Task: estimate the TASK result for MnAu5In (P4/mmm, no. 123).
Answer: calculated bandgap 0.00 eV

Task: estimate the MS0 result for the (11-20) surface of LiCrSe2 (P-3m1) (10.9 Å film) (remark: doubtful: it includes the strain energy of another functional's geometry).
Answer: γ_surf 0.83 J m-2

Task: estimate the r2SCAN+rVV10 result for Co6ZnCd2Si3 (Cmmm).
Answer: DOS within ~0.4 eV of E_F 0.539 states/eV per atom and ΔH_mix relative to Co2ZnSi (P4/mmm) and Co2CdSi (P4/mmm) 16.57 meV/atom

Task: estimate the DFT-PBEsol result for double perovskite Sr2CoWO6 (I4/m, no. 87) (remark: not the ground state).
Answer: magnetic moment 0.30 μ_B/atom

Q: What does DFT-HSE06 give for neutral hydrogen in an interstitial position (H_{i}) in LiScAs2O7 (C2, no. 5) (33-site supercell, all Δμ = 0 relative to the elemental phases)?
A: The formation energy is 1.15 eV.

Task: estimate the SCAN+rVV10 result for lead incorporated on the niobium sublattice (Pb_{Nb}) in LiNbO2 (P63/mmc, no. 194) (1 in every 8 substituted) (remark: doubtful: the moment doesn't fit the electron count, so bands are partly filled on this k-mesh).
Answer: M_tot per cell 0.874 μ_B and maximum site-projected spin moment 0.133 μ_B

Q: What does vdW-DF-cx give for Mn2Ga2Si(10-10) (P-3m1, no. 164) (d_slab = 10.4 Å)?
A: The DOS within ~0.2 eV of E_F is 0.575 states/eV per atom, the DOS spin polarization near E_F is 12.91 % and the maximum site-projected spin moment is 3.526 μ_B.

Q: What does DFT-PBEsol give for the (001) surface of clinopyroxene CaZnGe2O6 (C2/c) (5.2 Å film)?
A: The γ_surf is 0.88 J m-2.

Q: What does DFT-r2SCAN give for Na2Tl3Br5(100) (C2/m, no. 12) (d_slab = 12.7 Å)?
A: The ionization potential (IP) is 5.98 eV.

Task: estimate the DFT-PBEsol result for antimony incorporated on the silver sublattice (Sb_{Ag}) in chalcopyrite AgInTe2 (1 in every 8 substituted).
Answer: substitution energy 2.31 eV

Q: What does DFT-r2SCAN give for Sn6GeSi5 (P3m1)?
A: The calculated E_LUMO − E_HOMO is 0.000 eV.

Task: estimate the DFT-PBEsol result for RbLi2BiCl6(11-20) (R-3, no. 148) (d_slab = 6.6 Å).
Answer: average distance from each atom to its closest neighbor 2.456 Å and minimum atomic pair distance r_min 2.243 Å

Q: What does LDA+U give for Hg substituting for Ga in delafossite CuGaO2 (R-3m) (14.3% Hg)?
A: The M_tot per cell is 1 μ_B and the maximum site-projected spin moment is 0.129 μ_B.

Task: estimate the DFT-PBEsol result for Ir4Ni (R-3m, no. 166) (remark: without LO-TO splitting).
Answer: maximum zone-center phonon frequency (no LO-TO splitting) 264 1/cm

Q: What does DFT-HSE06 give for ScInGa2O6 (Imm2, no. 44)?
A: The mass density is 5.833 g/cm3, the average distance from each atom to its closest neighbor is 1.976 Å, the a-axis lattice constant is 3.297 Å, the unit-cell edge length b is 23.83 Å, the cell parameter along the c axis is 5.728 Å and the mean nearest-neighbour (NN) distance of indium for a coordination number of 6 is 2.185 Å.

Q: What does DFT-HSE06 give for the (110) surface of Sc5CoNi4 (P4/mmm) (8.8 Å film)?
A: The magnetic moment is 0.11 μ_B/atom.

Q: What does DFT-PBEsol give for Ta substituting for Nb in Nb3Ru (Pm-3n) (1 in 24)?
A: The DOS within ~0.4 eV of E_F is 0.760 states/eV per atom.

Task: estimate the MACE-MPA-0 (machine-learned potential) result for CaSnTeO6 (P312).
Answer: cell volume per atom 14.0 Å³/atom

Task: estimate the DFT-r2SCAN result for bismuth incorporated on the sulfur sublattice (Bi_{S}) in Ag2SO3 (P21/c, no. 14) (1 in every 8 substituted).
Answer: M_tot per cell 1 μ_B and maximum site-projected spin moment 0.151 μ_B

Q: What does DFT-r2SCAN give for Pt substituting for Ga in wolframite-type GaTaO4 (P2/c) (25% Pt)?
A: The M_tot per cell is 1 μ_B and the maximum site-projected spin moment is 0.549 μ_B.

Q: What does DFT-HSE06 give for K2SrCr2O8 (R-3m, no. 166)?
A: The cell volume per atom is 15.2 Å³/atom.

Q: What does HSEsol give for tin incorporated on the silicon sublattice (Sn_{Si}) in WTi2C2Si (P63/mmc, no. 194) (1 in every 8 substituted)?
A: The DOS within ~0.4 eV of E_F is 0.354 states/eV per atom.

Q: What does TM give for Co2NiGa3 (P4/mmm, no. 123)?
A: The DOS within ~0.4 eV of E_F is 0.529 states/eV per atom.

Task: estimate the PET-MAD-S 1.6 (machine-learned potential) result for Mg2Zn3SSe4 (P1, no. 1).
Answer: Hill-averaged shear modulus G_H 24.67 GPa, VRH-averaged elastic modulus E 64.70 GPa, highest Γ-point phonon frequency of the simulation cell 333.7 1/cm, ΔH_mix relative to Zn5SSe4 (I-4) and Mg5SSe4 (I-4) 15.84 meV/atom, ν_H 0.312 and polycrystalline longitudinal elastic wave velocity v_l 4.629 km s⁻¹

Task: estimate the DFT-r2SCAN result for CoSn2 (I4/mcm).
Answer: DOS within ~0.2 eV of E_F 0.450 states/eV per atom

Q: What does HSE06+D3(BJ) give for ZrSHCl (R3m, no. 160)?
A: The calculated widest DOS gap near the Fermi level E_F is 3.015 eV and the calculated E_LUMO − E_HOMO is 3.015 eV.

Q: What does DFT-PBEsol give for gold incorporated on the cobalt sublattice (Au_{Co}) in TiFeCo4 (F-43m, no. 216) (1 in every 16 substituted) (remark: doubtful)?
A: The a-axis lattice constant is 6.577 Å, the mean distance between the dopant and its 6 nearest neighbours is 2.442 Å and the ΔV_atom/V_atom is 3.148 %.

Task: estimate the r2SCAN+SOC result for calcium incorporated on the lanthanum sublattice (Ca_{La}) in LaRu4B4 (P42/n, no. 86) (1 in every 4 substituted).
Answer: DOS within ~0.4 eV of E_F 0.529 states/eV per atom

Q: What does optB88-vdW give for Mg3HfTi2N6(010) (C2/m, no. 12) (d_slab = 4.6 Å)?
A: The ionization potential (IP) is 4.13 eV.

Q: What does rSCAN give for neutral phosphorus on the arsenic site (P_{As}) (site 1 of 3) in ordered AlP0.25As0.75 (R3m, no. 160) (32-site supercell, all Δμ = 0 relative to the elemental phases) (remark: doubtful: it includes the strain energy of another functional's geometry)?
A: The formation energy is -0.23 eV.

Task: estimate the DFT-r2SCAN result for Sc8CdAg3 (C2/m, no. 12).
Answer: cell volume per atom 22.3 Å³/atom

Q: What does DFT-HSE06 give for BaAg2Ge2(100) (I4/mmm, no. 139) (d_slab = 4.6 Å) (remark: doubtful: it includes the strain energy of another functional's geometry)?
A: The γ_surf is 0.78 J m-2.